- InGaZnO4 (R3m), (11-20) surface, 4.9 Å film: SevenNet-0 (machine-learned potential) surface energy σ 1.03 J/m2
- Al12As9SbP2 (Pm): PET-MAD-S 1.6 (machine-learned potential) bulk elastic modulus 67 GPa
- Sn2GeSi (R3m): GFN1-xTB (tight binding) bulk elastic modulus 67 GPa
- ordered Ge<sub>0.4</sub>Si<sub>0.6</sub>(100) surface (C2/m), 9.8 Å film, hydrogen-capped: PBEsol ionisation energy 4.50 eV
- CdPb (P-6m2): PBE D(E) averaged from about 0.2 eV below to about 0.2 eV above E<sub>F</sub> 0.452 states/eV per atom
- Zr<sub>6</sub>CN<sub>5</sub> (C2/m): SCAN D(E) averaged from about 0.4 eV below to about 0.4 eV above E<sub>F</sub> 0.286 states/eV per atom
- MnCoPd<sub>2</sub>(110) surface (Pmmm), 4.4 Å film: PBE D(E) averaged from about 0.2 eV below to about 0.2 eV above E<sub>F</sub> 1.078 states/eV per atom, spin polarization around the Fermi energy -63.36 %, largest atomic spin magnetic moment 3.975 μB
- ScTaC2 (P63/mmc), neutral Ta-on-Sc antisite, 32-atom cell: PBEsol D(E) averaged from about 0.4 eV below to about 0.4 eV above E<sub>F</sub> 0.292 states/eV per atom
- ordered Si<sub>0.25</sub>Ge<sub>0.75</sub>(11-20) surface (R3m), 6.0 Å film, hydrogen-capped: HSE06@PBE E<sub>vac</sub> − E<sub>CBM</sub> 3.07 eV
- Ge3As4 (P31c), S substituting for As (site 2 of 4), 1 in 16: r2SCAN substitutional energy 0.08 eV
- LaSO (Cmce), (110) surface, 13.4 Å film: PBEsol E<sub>vac</sub> − E<sub>CBM</sub> 1.79 eV
- PbSiGe<sub>2</sub>(11-20) surface (R3m), 8.3 Å film: PBE WF 4.30 eV
- WV3O8 (Pmm2), N substituting for O (site 5 of 6), 12.5% N: r2SCAN D(E) averaged from about 0.4 eV below to about 0.4 eV above E<sub>F</sub> 0.284 states/eV per atom, spin polarization around the Fermi energy 84.23 %, net μ<sub>spin</sub> per cell 3.973 μB, largest atomic spin magnetic moment 1.368 μB
- M-YTaO<sub>4</sub>(010) surface (C2/c), 5.5 Å film: MACE-MPA-0+D3(BJ) (machine-learned potential) surface energy σ 1.46 J/m2
- CuIn<sub>2</sub>(010) surface (C2/m), 3.5 Å film: PET-OMAD-S (machine-learned potential) surface energy σ 0.75 J/m2
- alpha-quartz GeO<sub>2</sub> (P3<sub>2</sub>21), N-on-O substitution, 16.7% N: PBEsol cell length c 5.688 Å